First-principles data

hcp Al, neutral H at an interstitial site (H_i), 36 atoms per supercell; PBE+D3(BJ); density of states within about 0.4 eV of the Fermi level 0.399 states/eV per atom
AlCTaTi in P-3m1, No. 164, In-for-Al substitution (In_Al), on 1 of 8 sublattice sites; optB88-vdW; density of states within about 0.4 eV of the Fermi level 0.318 states/eV per atom
La2PbSi3Zn6 in P-6m2, No. 187; DFT-r2SCAN; density of states within about 0.4 eV of the Fermi level 0.438 states/eV per atom
Ca2N in R-3m, No. 166; DFT-PBE; density of states within about 0.4 eV of the Fermi level 0.314 states/eV per atom
LaRhSb in P-62m, No. 189; DFT-PBE; density of states within about 0.4 eV of the Fermi level 0.497 states/eV per atom
ScAlAs2 in R-3m, S substituting for As, 12.5% S; DFT-PBE (remark: doubtful); density of states within about 0.4 eV of the Fermi level 0.281 states/eV per atom
AlB2-type TiB2 in P6/mmm; RPBE; density of states within about 0.4 eV of the Fermi level 0.134 states/eV per atom
hcp In, substitutional Cd dopant (Cd_In), doped with 2.78% cadmium; DFT-r2SCAN; density of states within about 0.4 eV of the Fermi level 0.464 states/eV per atom
ordered W0.5Mo0.5Te2 in P21/m, No. 11; DFT-PBE; density of states within about 0.4 eV of the Fermi level 0.333 states/eV per atom
ordered Hf0.5Zr0.5N in P4/mmm, No. 123, O-for-N substitution (O_N) (next to 4 Hf and 2 Zr), on 1 of 16 sublattice sites; DFT-PBEsol; density of states within about 0.4 eV of the Fermi level 0.301 states/eV per atom
CHf4N3 in Cmmm, No. 65; DFT-r2SCAN; density of states within about 0.4 eV of the Fermi level 0.241 states/eV per atom
Nb3O8V in C222, No. 21; DFT-PBEsol; density of states within about 0.4 eV of the Fermi level 0.306 states/eV per atom
O8Ti3W in Cmmm, No. 65, Bi-for-Ti substitution (Bi_Ti) (site 1 of 2), on 1 of 6 sublattice sites; DFT-PBE (remark: doubtful); density of states within about 0.4 eV of the Fermi level 0.345 states/eV per atom; spin polarisation near the Fermi level 38.38 %; net spin moment of the cell 2.741 μB
Cu2Th in P6/mmm, No. 191, neutral Ar at an interstitial site (Ar_i), 36 atoms per supercell; r2SCAN+rVV10; density of states within about 0.4 eV of the Fermi level 0.648 states/eV per atom
ordered Ta0.5Nb0.5P in Pmm2, No. 25; DFT-PBE; density of states within about 0.4 eV of the Fermi level 0.225 states/eV per atom
Cl2CrO2Ti, atomically thin sheet; DFT-PBEsol; density of states within about 0.4 eV of the Fermi level 0.487 states/eV per atom; spin polarisation near the Fermi level 80.21 %; largest spin moment on one atom 2.972 μB
ordered NbW0.5Mo0.5 in Pmm2, No. 25; DFT-PBEsol; density of states within about 0.4 eV of the Fermi level 0.677 states/eV per atom
Mo4NbTa2 in Fmm2, No. 42; DFT-PBE; density of states within about 0.4 eV of the Fermi level 0.670 states/eV per atom
CaO4Pd3 in Pm-3n, No. 223, neutral O vacancy (V_O), 32 atoms per supercell; RPBE; density of states within about 0.4 eV of the Fermi level 0.282 states/eV per atom
C6Nb2TaTi3 in P2/m, No. 10; DFT-r2SCAN; density of states within about 0.4 eV of the Fermi level 0.281 states/eV per atom; energy of mixing from TiTaC2 and TiNbC2 in the P2/m structure 0.098 meV/atom
CGeSn2 in R3m, No. 160, neutral Sn on the Ge site (Sn_Ge), 28 atoms per supercell; PBE+D3(BJ); density of states within about 0.4 eV of the Fermi level 0.225 states/eV per atom
InLaPd2 in P63/mmc, No. 194; r2SCAN+rVV10; density of states within about 0.4 eV of the Fermi level 0.491 states/eV per atom
S6SnTaTi in P3m1, No. 156; DFT-PBEsol; density of states within about 0.4 eV of the Fermi level 0.255 states/eV per atom
CoRh in R-3m, No. 166, neutral Co on the Rh site (Co_Rh), 32 atoms per supercell; RPBE; density of states within about 0.4 eV of the Fermi level 1.335 states/eV per atom; spin polarisation near the Fermi level -38.48 %; net spin moment of the cell 40.61 μB; largest spin moment on one atom 1.945 μB
PbSnTe2 in Pmma, No. 51; DFT-PBEsol; density of states within about 0.4 eV of the Fermi level 0.159 states/eV per atom
Bi3SbV6 in R3m, No. 160; SCAN; density of states within about 0.4 eV of the Fermi level 0.816 states/eV per atom
Hf3Se7TaTe in P3m1, No. 156, neutral Se vacancy (V_Se) (site 7 of 7), 36 atoms per supercell; rev-vdW-DF2; density of states within about 0.4 eV of the Fermi level 0.395 states/eV per atom
HfMoN2 in P3m1, neutral Hf vacancy, 36-atom cell; DFT-PBE; density of states within about 0.4 eV of the Fermi level 0.504 states/eV per atom
CoFe2Mn in P2/m, No. 10, Ni-for-Fe substitution (Ni_Fe), doped with 12.5% nickel; DFT-PBE; density of states within about 0.4 eV of the Fermi level 1.230 states/eV per atom; spin polarisation near the Fermi level 9.87 %; net spin moment of the cell 32.19 μB; largest spin moment on one atom 2.435 μB
ordered Sn0.5Ge0.25Si0.25 in Pmm2, No. 25, Sb-for-Ge substitution (Sb_Ge), doped with 25% antimony; PBE+D3(BJ); density of states within about 0.4 eV of the Fermi level 0.173 states/eV per atom
C2Hf3N2Zr in I4/mmm, No. 139, neutral Zr vacancy (V_Zr), 32 atoms per supercell; DFT-r2SCAN; density of states within about 0.4 eV of the Fermi level 0.169 states/eV per atom
D011 Al3Ni; optB88-vdW; density of states within about 0.4 eV of the Fermi level 0.273 states/eV per atom